Simulation summary

orthorhombic ordered Hf₀.₅Zr₀.₅O₂ [Cmmm, orthorhombic], Ta_Zr by r2SCAN meta-GGA => Ta–O nearest-neighbour bond length for charge 0 2.03 Å, off-centre displacement of the Ta atom at charge 0 0.00 Å